We ran DFT (r2SCAN) on NaSc₂₄Sb₆N₂₁ (0001) in P3̄1m and found that its specific surface energy is 0.3 J m-2.
We ran DFT (r2SCAN) on CsPt₂Sn (0001) in P6₃/mmc (alt. termination) and found that its specific surface energy is 0.5 J m-2.
We ran r2SCAN+rVV10 on TlScTe₂ (0001) in R3̄m (alt. termination) (remark: may be polar) and found that its specific surface energy is 0.7 J m-2.
We ran r2SCAN+rVV10 on KNdCl₄ (100) in P4/mmm and found that its specific surface energy is 0.3 J m-2.
When Ga₉Ge₂BiAs₆ (192) in Imm2 is calculated with DFT (r2SCAN), the specific surface energy is 0.7 J m-2.
We ran DFT (r2SCAN) on the (100) surface of PdSnTe in P213 and found that its specific surface energy is 0.5 J m-2.
When ordered OsGa₀.₅Al₁.₅ (111̄) in C2 is calculated with DFT (r2SCAN) (remark: may be polar), the specific surface energy is 2.2 J m-2.
We ran r2SCAN+rVV10 on Cs₄PdTe₂Br₂ (130) in Cmmm and found that its specific surface energy is 0.3 J m-2.
We ran DFT (r2SCAN) on the (110) surface of Al2WO6 in P42/mnm and found that its specific surface energy is 1.0 J m-2.
When the (105) surface of Ni2Pd4Pt3 in I4/mmm is calculated with DFT (r2SCAN), the specific surface energy is 1.9 J m-2.
When Zn₂ScTi₂TaO₁₀ (100) in Pbcm is calculated with DFT (r2SCAN), the specific surface energy is 1.1 J m-2.
We ran DFT (r2SCAN) on Zr₃Pt₂CuIn₂Sb (131) in Amm2 and found that its specific surface energy is 1.1 J m-2.